{"compound": "H-terminated Ge(111)", "system": "reaction PH3(g) + H* → PH2* + H2(g) (exchange with a surface group; the two bonds swap partners) at a surface Ge atom, surface cell area 1.25 nm²", "method": "r2SCAN+rVV10", "d(P-Ge) of the new bond, product [Å]": 2.34}
{"compound": "bare silicon (001) wafer surface, 2×1 reconstructed", "system": "reaction PH3(g) → PH2* + H* (dissociative adsorption) at the two atoms of one dimer (bare Ge and bare Ge), surface cell area 2.36 nm²", "method": "r2SCAN+rVV10", "d(P-Ge) of the new bond, product [Å]": 2.33, "d(H-Ge) of the new bond, product [Å]": 1.53}